Simulation summary

Calculations on a shorted MFM stack of RuAl(110)/o-ZrO$_{2}$(001) (Pca21)/RuAl(110) (8 cation planes thick, CsCl-type RuAl strained to fit the film, abrupt single-domain model, polarization counted from cubic fluorite, polarized from bottom to top, with one O moved from the film's outermost layer into the electrode at the bottom interface, one per 80 Å², neutral cell, planes counted from the interface that the polarization points away from) with r²SCAN+rVV10 (remark: not checked against measurements) yield a DOS at the Fermi level in cation layer 1 of 0.060 per eV per cation, a DOS at the Fermi level in cation layer 2 of 0.0029 per eV per cation, a DOS at the Fermi level in cation layer 3 of 0.00022 per eV per cation, a DOS at the Fermi level in cation layer 4 of 1.7e-05 per eV per cation, a DOS at the Fermi level in cation layer 5 of 3.9e-05 per eV per cation and a DOS at the Fermi level in cation layer 6 of 0.00047 per eV per cation.
Calculations on a shorted MFM stack of CoAl(110)/o-Hf$_{0.5}$Zr$_{0.5}$O$_{2}$(001) (Pca21)/CoAl(110) (8 cation planes thick, ordered alloy, CsCl-type CoAl strained to fit the film, abrupt single-domain model, polarization counted from cubic fluorite, polarized from bottom to top, with one O vacancy in the outermost layer at the top interface, one per 79 Å², neutral cell, planes counted from the interface that the polarization points away from) with r²SCAN+rVV10 (remark: not checked against measurements; the electrode is strained by up to 6.9%; the defect may be spread over several sites) yield a DOS at the Fermi level in cation layer 1 of 0.033 per eV per cation, a DOS at the Fermi level in cation layer 2 of 0.0023 per eV per cation, a DOS at the Fermi level in cation layer 3 of 0.00011 per eV per cation, a DOS at the Fermi level in cation layer 4 of 1.1e-05 per eV per cation, a DOS at the Fermi level in cation layer 5 of 4.2e-05 per eV per cation and a DOS at the Fermi level in cation layer 6 of 0.00061 per eV per cation.
Calculations on an MFM capacitor at 0 V (ferroelectric: Pca21 Hf$_{0.5}$Zr$_{0.5}$O$_{2}$ (111), both electrodes: Pt (111)) (8 cation planes thick, ordered alloy, fcc Pt strained to fit the film, abrupt single-domain model, polarization counted from cubic fluorite, planes counted from the interface that the polarization points away from) with r²SCAN+rVV10 (remark: not checked against measurements; an electrode reconstructed) yield a DOS at the Fermi level in cation layer 1 of 0.028 per eV per cation, a DOS at the Fermi level in cation layer 2 of 0.0018 per eV per cation, a DOS at the Fermi level in cation layer 3 of 9.2e-05 per eV per cation, a DOS at the Fermi level in cation layer 4 of 5.4e-06 per eV per cation, a DOS at the Fermi level in cation layer 5 of 6e-06 per eV per cation and a DOS at the Fermi level in cation layer 6 of 0.00012 per eV per cation.
Calculations on a zero-bias junction of w-Al$_{0.67}$Sc$_{0.33}$N(0001) with Ti-terminated TiN(111) on both sides (8 cation planes thick, ordered alloy with zigzag chains of the rarer cation, rock-salt TiN strained to fit the film, abrupt single-domain model, polarized from bottom to top, with one added H atom in the layer of cation plane 2 from the bottom, one per 55 Å², neutral cell, planes counted from the interface that the polarization points away from) with r²SCAN+rVV10 (remark: not checked against measurements; the electrode is strained by up to 5.6%) yield a DOS at the Fermi level in cation layer 1 of 0.051 per eV per cation, a DOS at the Fermi level in cation layer 2 of 0.011 per eV per cation, a DOS at the Fermi level in cation layer 3 of 0.00075 per eV per cation, a DOS at the Fermi level in cation layer 4 of 0.00010 per eV per cation, a DOS at the Fermi level in cation layer 5 of 0.00018 per eV per cation and a DOS at the Fermi level in cation layer 6 of 0.00089 per eV per cation.
With r²SCAN+rVV10, we obtain for a short-circuited TiN(111)/Hf$_{0.5}$Zr$_{0.5}$O$_{2}$(001)/TiN(111) capacitor with a polar Pca2_1 film and Ti-terminated electrodes (8 cation planes thick, ordered alloy, rock-salt TiN strained to fit the film, abrupt single-domain model, polarization counted from cubic fluorite, with Al in place of the metal of the electrode's first plane at its top interface, polarized toward the top interface, planes counted from the interface that the polarization points away from) (remark: not checked against measurements; the film became distorted at an interface) a DOS at the Fermi level in cation layer 1 of 0.20 per eV per cation, a DOS at the Fermi level in cation layer 2 of 0.015 per eV per cation, a DOS at the Fermi level in cation layer 3 of 0.0021 per eV per cation, a DOS at the Fermi level in cation layer 4 of 0.00062 per eV per cation, a DOS at the Fermi level in cation layer 5 of 0.0021 per eV per cation and a DOS at the Fermi level in cation layer 6 of 0.030 per eV per cation.
With r²SCAN+rVV10, we obtain for the short-circuited Mo(110)/Pca2_1-Hf$_{0.5}$Zr$_{0.5}$O$_{2}$(001)/Mo(110) heterostructure (8 cation planes thick, ordered alloy, bcc Mo strained to fit the film, abrupt single-domain model, polarization counted from cubic fluorite, polarized from bottom to top, with one added O atom between cation planes 3 and 4 from the bottom, one per 79 Å², neutral cell, planes counted from the interface that the polarization points away from) (remark: not checked against measurements) a DOS at the Fermi level in cation layer 1 of 0.098 per eV per cation, a DOS at the Fermi level in cation layer 2 of 0.0059 per eV per cation, a DOS at the Fermi level in cation layer 3 of 0.00032 per eV per cation, a DOS at the Fermi level in cation layer 4 of 2.7e-05 per eV per cation, a DOS at the Fermi level in cation layer 5 of 5.6e-05 per eV per cation and a DOS at the Fermi level in cation layer 6 of 0.00070 per eV per cation.
Calculations on a short-circuited ZrB$_{2}$(0001)/Ga$_{0.67}$Sc$_{0.33}$N(0001)/ZrB$_{2}$(0001) capacitor with a wurtzite film and B-terminated electrodes (8 cation planes thick, ordered alloy with zigzag chains of the rarer cation, AlB2-type ZrB2 strained to fit the film, abrupt single-domain model, planes counted from the interface that the polarization points away from) with r²SCAN+rVV10 (remark: not checked against measurements) yield a DOS at the Fermi level in cation layer 1 of 0.013 per eV per cation, a DOS at the Fermi level in cation layer 2 of 0.00076 per eV per cation, a DOS at the Fermi level in cation layer 3 of 7.1e-05 per eV per cation, a DOS at the Fermi level in cation layer 4 of 2.7e-05 per eV per cation, a DOS at the Fermi level in cation layer 5 of 0.00014 per eV per cation and a DOS at the Fermi level in cation layer 6 of 0.0010 per eV per cation.
Calculations on (001)-oriented monoclinic P21/c ZrO$_{2}$ between two Ta-ended TaN(111) electrodes, short-circuited (8 cation planes thick, clamped to the polar phase's lattice, twofold axis a along the polar phase's long axis, rock-salt TaN strained to fit the film, abrupt single-domain model, planes counted from an interface, mean of both sides) with r²SCAN+rVV10 (remark: not checked against measurements) yield a DOS at the Fermi level in cation layer 1 of 0.15 per eV per cation, a DOS at the Fermi level in cation layer 2 of 0.010 per eV per cation, a DOS at the Fermi level in cation layer 3 of 0.00098 per eV per cation and a DOS at the Fermi level in cation layer 4 of 0.00011 per eV per cation.
With r²SCAN+rVV10, we obtain for a zero-bias junction of w-Zn$_{0.67}$Mg$_{0.33}$O(0001) with N-terminated ZrN(111) on both sides (8 cation planes thick, ordered alloy with zigzag chains of the rarer cation, rock-salt ZrN strained to fit the film, abrupt single-domain model, planes counted from the interface that the polarization points away from) (remark: not checked against measurements; an electrode reconstructed) a DOS at the Fermi level in cation layer 1 of 0.00015 per eV per cation, a DOS at the Fermi level in cation layer 2 of 9.4e-06 per eV per cation, a DOS at the Fermi level in cation layer 3 of 1.6e-06 per eV per cation, a DOS at the Fermi level in cation layer 4 of 1.3e-06 per eV per cation, a DOS at the Fermi level in cation layer 5 of 6.2e-06 per eV per cation and a DOS at the Fermi level in cation layer 6 of 3.5e-05 per eV per cation.
Calculations on a wurtzite-phase Al$_{0.75}$Y$_{0.25}$N (0001) layer between two grounded Co (0001) contacts (8 cation planes thick, ordered alloy with zigzag chains of the rarer cation, hcp Co strained to fit the film, abrupt single-domain model, planes counted from the interface that the polarization points away from) with r²SCAN+rVV10 (remark: not checked against measurements) yield a DOS at the Fermi level in cation layer 1 of 0.021 per eV per cation, a DOS at the Fermi level in cation layer 2 of 0.0034 per eV per cation, a DOS at the Fermi level in cation layer 3 of 0.00033 per eV per cation, a DOS at the Fermi level in cation layer 4 of 9.2e-05 per eV per cation, a DOS at the Fermi level in cation layer 5 of 0.00022 per eV per cation and a DOS at the Fermi level in cation layer 6 of 0.0011 per eV per cation.
With r²SCAN+rVV10, we obtain for the short-circuited Ni(111)/Pca2_1-Hf$_{0.5}$Zr$_{0.5}$O$_{2}$(001)/Ni(111) heterostructure (8 cation planes thick, ordered alloy, fcc Ni strained to fit the film, abrupt single-domain model, polarization counted from cubic fluorite, planes counted from the interface that the polarization points away from) (remark: not checked against measurements) a DOS at the Fermi level in cation layer 1 of 0.039 per eV per cation, a DOS at the Fermi level in cation layer 2 of 0.0020 per eV per cation, a DOS at the Fermi level in cation layer 3 of 0.00013 per eV per cation, a DOS at the Fermi level in cation layer 4 of 1.2e-05 per eV per cation, a DOS at the Fermi level in cation layer 5 of 2.8e-05 per eV per cation and a DOS at the Fermi level in cation layer 6 of 0.00033 per eV per cation.
With r²SCAN+rVV10, we obtain for a shorted capacitor of polar (Pca21) ZrO2 (001) on Ti-ended TiN(111) and under Mo(110) (8 cation planes thick, rock-salt TiN and bcc Mo strained to fit the film, abrupt single-domain model, polarization counted from cubic fluorite, polarized toward the top interface, planes counted from the interface that the polarization points away from) (remark: not checked against measurements) a DOS at the Fermi level in cation layer 1 of 0.22 per eV per cation, a DOS at the Fermi level in cation layer 2 of 0.013 per eV per cation, a DOS at the Fermi level in cation layer 3 of 0.0012 per eV per cation, a DOS at the Fermi level in cation layer 4 of 0.00011 per eV per cation, a DOS at the Fermi level in cation layer 5 of 5.8e-05 per eV per cation and a DOS at the Fermi level in cation layer 6 of 0.00060 per eV per cation.
With r²SCAN+rVV10, we obtain for the short-circuited Mo(110)/Pca2_1-ZrO$_{2}$(001)/Mo(110) heterostructure (10 cation planes thick, bcc Mo strained to fit the film, abrupt single-domain model, polarization counted from cubic fluorite, planes counted from the interface that the polarization points away from) (remark: not checked against measurements) a DOS at the Fermi level in cation layer 1 of 0.090 per eV per cation, a DOS at the Fermi level in cation layer 2 of 0.0054 per eV per cation, a DOS at the Fermi level in cation layer 3 of 0.00028 per eV per cation, a DOS at the Fermi level in cation layer 4 of 2.4e-05 per eV per cation, a DOS at the Fermi level in cation layer 5 of 2.2e-06 per eV per cation and a DOS at the Fermi level in cation layer 6 of 3.4e-06 per eV per cation.
Calculations on a shorted capacitor of wurtzite Al0.67Sc0.33N (0001) on Pt(111) and under W(110) (8 cation planes thick, ordered alloy with zigzag chains of the rarer cation, fcc Pt and bcc W strained to fit the film, abrupt single-domain model, polarized away from the top interface, planes counted from the interface that the polarization points away from) with r²SCAN+rVV10 (remark: not checked against measurements; an electrode reconstructed) yield a DOS at the Fermi level in cation layer 1 of 0.048 per eV per cation, a DOS at the Fermi level in cation layer 2 of 0.0041 per eV per cation, a DOS at the Fermi level in cation layer 3 of 0.00052 per eV per cation, a DOS at the Fermi level in cation layer 4 of 7.2e-05 per eV per cation, a DOS at the Fermi level in cation layer 5 of 0.00025 per eV per cation and a DOS at the Fermi level in cation layer 6 of 0.00051 per eV per cation.
Calculations on a shorted capacitor of wurtzite Ga0.67Sc0.33N (0001) between Pd(111) electrodes (8 cation planes thick, ordered alloy with zigzag chains of the rarer cation, fcc Pd strained to fit the film, abrupt single-domain model, planes counted from the interface that the polarization points away from) with r²SCAN+rVV10 (remark: not checked against measurements) yield a DOS at the Fermi level in cation layer 1 of 0.036 per eV per cation, a DOS at the Fermi level in cation layer 2 of 0.0052 per eV per cation, a DOS at the Fermi level in cation layer 3 of 0.00075 per eV per cation, a DOS at the Fermi level in cation layer 4 of 0.00015 per eV per cation, a DOS at the Fermi level in cation layer 5 of 0.00030 per eV per cation and a DOS at the Fermi level in cation layer 6 of 0.0014 per eV per cation.
Calculations on a short-circuited Mo(110)/wurtzite Al$_{0.67}$Sc$_{0.33}$N(0001)/Mo(110) capacitor (8 cation planes thick, ordered alloy with zigzag chains of the rarer cation, bcc Mo strained to fit the film, single domain, with 1/3 O added for each outermost cation at its top interface, polarized toward the top interface, planes counted from the interface that the polarization points away from) with r²SCAN+rVV10 (remark: not checked against measurements; an interface reacted) yield a DOS at the Fermi level in cation layer 1 of 0.046 per eV per cation, a DOS at the Fermi level in cation layer 2 of 0.0048 per eV per cation, a DOS at the Fermi level in cation layer 3 of 0.00064 per eV per cation, a DOS at the Fermi level in cation layer 4 of 8.4e-05 per eV per cation, a DOS at the Fermi level in cation layer 5 of 7.9e-05 per eV per cation and a DOS at the Fermi level in cation layer 6 of 0.00061 per eV per cation.